r²SCAN+rVV10 gives the reaction Al-O + HCl → Al-Cl + H-O of one molecule with one Al-O bond in Al2O3 glass (at one 1.76 Å bond picked for a low product, with the attacked Al bonded to 4 O, and the leaving O to 3 Al at angles of 97° and 128° to the bond, in the product) (remark: a learned potential made the glass; other bonds change too; the molecule splits at another bond first; the attacked bond doesn't fully break) an Al–O distance for the scissile bond (attacked to departing atom) of 2.23 angstrom, an Al–Cl distance (attacked atom to the molecule's Cl) of 2.48 angstrom, a distance between the Cl of the molecule and the transferred H of 4.15 angstrom and an internuclear distance r from the migrating H to the leaving-group O of 0.98 angstrom.
r²SCAN+rVV10 predicts that the reaction Al-O + H2O → Al-OH + H-O of one molecule with one Al-O bond in amorphous Al3O3N (at one 1.72 Å bond picked as typical, with the attacked Al bonded to 3 O and 1 N, and the leaving O to 3 Al at angles of 109° and 144° to the bond, at the transition state) (remark: a learned potential made the glass; other bonds change too; the attacked bond doesn't fully break) has an Al–O distance for the scissile bond (attacked to departing atom) of 1.83 angstrom, an Al–O distance (attacked atom to the molecule's O) of 1.95 angstrom, a distance between the O of the molecule and the transferred H of 1.06 angstrom and an internuclear distance r from the migrating H to the leaving-group O of 1.43 angstrom.
r²SCAN+rVV10 predicts that the reaction Al-O + NH3 → Al-NH2 + H-O of one molecule with one Al-O bond in Zr2Al2O7 glass (at one 1.83 Å bond picked for a low transition state, with the attacked Al bonded to 5 O, and the leaving O to 2 Al and 1 Zr at angles of 111° and 127° to the bond, in the product) (remark: a learned potential made the glass; other bonds change too; the attacked bond doesn't fully break) has an Al–O distance for the scissile bond (attacked to departing atom) of 2.00 angstrom, an Al–N distance (attacked atom to the molecule's N) of 2.10 angstrom, a distance between the N of the molecule and the transferred H of 3.60 angstrom and an internuclear distance r from the migrating H to the leaving-group O of 0.98 angstrom.
r²SCAN+rVV10 predicts that the reaction Al-O + H2O → Al-OH + H-O of one molecule with one Al-O bond in amorphous MgAl2O4 (at one 1.83 Å bond picked for a low transition state, with the attacked Al bonded to 4 O, and the leaving O to 3 Al at angles of 112° and 131° to the bond, with the molecule beside it, before it reacts) (remark: a learned potential made the glass; other bonds change too) has an Al–O distance for the scissile bond (attacked to departing atom) of 3.07 angstrom, an Al–O distance (attacked atom to the molecule's O) of 2.19 angstrom, a distance between the O of the molecule and the transferred H of 0.99 angstrom and an internuclear distance r from the migrating H to the leaving-group O of 2.44 angstrom.